When the reaction Al(CH3CH(CH2)CH3)2(N(CH3)2)* → Al(CH3CH(CH2)CH3)2* + N(CH3)2* on Al/Sc-terminated Al3Sc(111) is calculated with harmonic transition-state theory on rev-vdW-DF2 (remark: this method missed its lab check on barriers), the log10 of the forward rate constant in s⁻¹ (200 °C) is 6.5, the log10 of the forward rate constant in s⁻¹ (300 °C) is 7.7, the log10 of the forward rate constant in s⁻¹ (400 °C) is 8.5, the log10 of the backward rate constant in s⁻¹ (300 °C, per site at unit coverages) is 7.8 and the log10 of the reaction probability per collision from the gas (300 °C) is 0.0. When the reaction CH3NHCH2* → CH3NHCH* + H* on W(110) is calculated with harmonic transition-state theory on r2SCAN+rVV10//rev-vdW-DF2 (remark: the same calculation in rev-vdW-DF2 missed its lab check on barriers), the log10 of the forward rate constant in s⁻¹ (200 °C) is 9.4, the log10 of the forward rate constant in s⁻¹ (300 °C) is 10.1, the log10 of the forward rate constant in s⁻¹ (400 °C) is 10.6 and the log10 of the backward rate constant in s⁻¹ (300 °C, per site at unit coverages) is 4.1. We ran harmonic transition-state theory on RPBE//rev-vdW-DF2 on the surface reaction SiH$_2$F$_2$_ads → SiHF$_2$_ads + H_ads on single-crystal Mo(110) (remark: it probably has a faster way to split) and found that its log10 of the forward rate constant in s⁻¹ (200 °C) is 12.7, its log10 of the forward rate constant in s⁻¹ (300 °C) is 12.8, its log10 of the forward rate constant in s⁻¹ (400 °C) is 12.8, its log10 of the backward rate constant in s⁻¹ (300 °C, per site at unit coverages) is 10.3 and its log10 of the reaction probability per collision from the gas (300 °C) is 0.0. We ran harmonic transition-state theory on RPBE//rev-vdW-DF2 on the reaction cyclo[C(CH3)CH2CH2CHCH]* → MeCpH* + H* on Si-terminated PtSi(011) (axes b < a < c) (MeCpH: 1-methylcyclopentadiene) and found that its log10 of the forward rate constant in s⁻¹ (200 °C) is 4.7, its log10 of the forward rate constant in s⁻¹ (300 °C) is 6.3, its log10 of the forward rate constant in s⁻¹ (400 °C) is 7.5 and its log10 of the backward rate constant in s⁻¹ (300 °C, per site at unit coverages) is 1.9. When CH$_2$CH* → CH$_2$* + CH* on TiSi(210) (Si-term., b < c < a) is calculated with harmonic transition-state theory on RPBE//rev-vdW-DF2, the log10 of the forward rate constant in s⁻¹ (200 °C) is -2.7, the log10 of the forward rate constant in s⁻¹ (300 °C) is 0.1, the log10 of the forward rate constant in s⁻¹ (400 °C) is 2.0 and the log10 of the backward rate constant in s⁻¹ (300 °C, per site at unit coverages) is 1.4. When the reaction CH3NHCH2* → CH3NHCH* + H* on Co(0001) is calculated with harmonic transition-state theory on RPBE//rev-vdW-DF2, the log10 of the forward rate constant in s⁻¹ (200 °C) is 8.1, the log10 of the forward rate constant in s⁻¹ (300 °C) is 9.0, the log10 of the forward rate constant in s⁻¹ (400 °C) is 9.6 and the log10 of the backward rate constant in s⁻¹ (300 °C, per site at unit coverages) is 8.1. We ran harmonic transition-state theory on r2SCAN+rVV10//rev-vdW-DF2 on the reaction HCOOH* → HCO* + OH* on Ru(0001) precovered with 1.9 (Cp) per nm² (1.59 nm² cell) (remark: the same calculation in rev-vdW-DF2 missed its lab check on clean surfaces' barriers; may be too fast, as any rise to the separated fragments isn't counted; a reactant or product has no intact minimum) and found that its log10 of the forward rate constant in s⁻¹ (200 °C) is 12.7, its log10 of the forward rate constant in s⁻¹ (300 °C) is 12.6 and its log10 of the forward rate constant in s⁻¹ (400 °C) is 12.6. We ran harmonic transition-state theory on RPBE//rev-vdW-DF2 on the reaction CH3NH* → CH2NH* + H* on Si-terminated CoSi2(111) and found that its log10 of the forward rate constant in s⁻¹ (200 °C) is -0.3, its log10 of the forward rate constant in s⁻¹ (300 °C) is 2.0, its log10 of the forward rate constant in s⁻¹ (400 °C) is 3.7 and its log10 of the backward rate constant in s⁻¹ (300 °C, per site at unit coverages) is 6.1. We ran harmonic transition-state theory on rev-vdW-DF2 on the surface reaction CF$_3$C(O)$_2$CHC(O)CF$_2$O_ads → CF$_3$C(O)$_2$CHC(O)CFO_ads + F_ads on single-crystal Cu(111) (remark: this method missed its lab check on barriers; the saddle is mainly another motion than the bond's breaking) and found that its log10 of the forward rate constant in s⁻¹ (200 °C) is 10.2, its log10 of the forward rate constant in s⁻¹ (300 °C) is 10.6, its log10 of the forward rate constant in s⁻¹ (400 °C) is 10.9 and its log10 of the backward rate constant in s⁻¹ (300 °C, per site at unit coverages) is 4.3. We ran harmonic transition-state theory on RPBE//rev-vdW-DF2 on dissociation of adsorbed TaF$_5$ into TaF$_4$* and F* on Si-terminated TaSi$_2$(10$\bar{1}$2) (remark: the barrier may be too low, as DFT didn't follow the whole path) and found that its log10 of the forward rate constant in s⁻¹ (200 °C) is 5.0, its log10 of the forward rate constant in s⁻¹ (300 °C) is 6.2, its log10 of the forward rate constant in s⁻¹ (400 °C) is 7.1, its log10 of the backward rate constant in s⁻¹ (300 °C, per site at unit coverages) is 3.8 and its log10 of the reaction probability per collision from the gas (300 °C) is -10.9. When the reaction MoONCl3* → MoONCl2* + Cl* on Mo/N-terminated β-Mo2N(001) is calculated with harmonic transition-state theory on optB88-vdW//rev-vdW-DF2 (remark: the same calculation in rev-vdW-DF2 missed its lab check on barriers), the log10 of the forward rate constant in s⁻¹ (200 °C) is 10.0, the log10 of the forward rate constant in s⁻¹ (300 °C) is 10.5, the log10 of the forward rate constant in s⁻¹ (400 °C) is 10.9 and the log10 of the backward rate constant in s⁻¹ (300 °C, per site at unit coverages) is -2.3. We ran harmonic transition-state theory on optB88-vdW//rev-vdW-DF2 on Ni/Si-terminated NiSi(111): SiI$_3$OC(CH$_3$)(CHC(CH$_3$)(O))* -> acac* + SiI$_3$* (acac: acetylacetonate) (remark: the same calculation in rev-vdW-DF2 missed its lab check on barriers; a lower, chelated state may have been missed; only an estimate, as no saddle converged) and found that its log10 of the forward rate constant in s⁻¹ (200 °C) is 7.5, its log10 of the forward rate constant in s⁻¹ (300 °C) is 8.4 and its log10 of the forward rate constant in s⁻¹ (400 °C) is 9.1. We ran harmonic transition-state theory on RPBE//rev-vdW-DF2 on the reaction Si(CH3)3(OC(CH3)(CHC(CH3)(O)))* → Si(CH3)2(OC(CH3)(CHC(CH3)(O)))* + CH3* on Ir(111) (remark: the reactant is unbound in this method, so this means little) and found that its log10 of the forward rate constant in s⁻¹ (200 °C) is -6.6, its log10 of the forward rate constant in s⁻¹ (300 °C) is -3.5 and its log10 of the forward rate constant in s⁻¹ (400 °C) is -1.3. When the reaction cyclo[CH(SiH)CHCHCHCH]* → cyclo[CH(Si)CHCHCHCH]* + H* on Si-terminated ZrSi2(021) (axes c < a < b) is calculated with harmonic transition-state theory on rev-vdW-DF2 (remark: this method missed its lab check on barriers; the barrier may be too low, as DFT didn't follow the whole path), the log10 of the forward rate constant in s⁻¹ (200 °C) is 10.8, the log10 of the forward rate constant in s⁻¹ (300 °C) is 11.5, the log10 of the forward rate constant in s⁻¹ (400 °C) is 12.1 and the log10 of the backward rate constant in s⁻¹ (300 °C, per site at unit coverages) is 5.6. We ran harmonic transition-state theory on RPBE//rev-vdW-DF2 on the reaction cyclo[C(CF3)CHC(CF3)OSiHO]* → SiHOC(CF3)(CHC(CF3)(O))* on Rh(111) and found that its log10 of the forward rate constant in s⁻¹ (200 °C) is 7.5, its log10 of the forward rate constant in s⁻¹ (300 °C) is 8.4, its log10 of the forward rate constant in s⁻¹ (400 °C) is 9.1 and its log10 of the backward rate constant in s⁻¹ (300 °C) is 12.1. We ran harmonic transition-state theory on rev-vdW-DF2 on *TaBr5 + *AlCl3 → *AlBrCl3 + *TaBr4 on Al-terminated Al3Ta(110) (remark: this method missed its lab check on barriers; close to its periodic image, so may depend on the cell's size; further bonds break past the saddle) and found that its log10 of the forward rate constant in s⁻¹ (200 °C, per site at unit coverages) is 6.8, its log10 of the forward rate constant in s⁻¹ (300 °C, per site at unit coverages) is 7.7, its log10 of the forward rate constant in s⁻¹ (400 °C, per site at unit coverages) is 8.3 and its log10 of the backward rate constant in s⁻¹ (300 °C, per site at unit coverages) is -0.3.